CoBO3 (R-3c, #167), interstitial cobalt
functional: r2SCAN with HSE06 band edges
remark: further charges may be stable
N_unpaired (q = +2): 3
N_unpaired (q = +1): 4
N_unpaired (q = 0): 5

NaBa3TaO6 (R-3c, #167), barium antisite on the sodium site
functional: r2SCAN with HSE06 band edges
N_unpaired (q = +1): 0.00
N_unpaired (q = 0): 1
N_unpaired (q = -1): 0.00

CuMg2GaS4 (I-42m, #121), self-localized hole
functional: r2SCAN
E_trap: 0.10 eV
trap level above the valence band edge: 0.31 eV
lattice deformation energy: 0.21 eV

SrSnV2O8 (C2/c), F on O's site, site 8f at 0.04 0.28 0.09
functional: r2SCAN with HSE06 band edges
charge-state transition level (0/+1) referenced to the VBM: 3.36 eV
charge-state transition level (0/+1) under the CBM: 1.50 eV

SrAl2O4 (P63), O vacancy, site 6c at 0.09 0.37 0.51
functional: r2SCAN with HSE06 band edges
remark: further charges may be stable
charge-state transition level (0/+2) referenced to the VBM: 3.56 eV
charge-state transition level (0/+2) under the CBM: 2.27 eV

HgCd2Se3 (Cc, #9), indium incorporated on the cadmium sublattice, 4a site at (0.5, 0.08, 0.5)
functional: r2SCAN+rVV10 with HSE06 band edges
charge-state transition level (0/+1) referenced to the VBM: 0.93 eV
charge-state transition level (0/+1) under the CBM: 0.01 eV

LaCu (Pnma, #62), (001) surface, top layer LaCu, then LaCu
functional: r2SCAN
electron work function: 2.7 eV

Bi4Ge3O12 (I-43d)
functional: r2SCAN
calculated minimum direct energy gap: 4.21 eV
calculated energy gap including spin-orbit interaction: 3.71 eV
lab value: band gap 4.1 eV (eulytite, 298 K, approximate)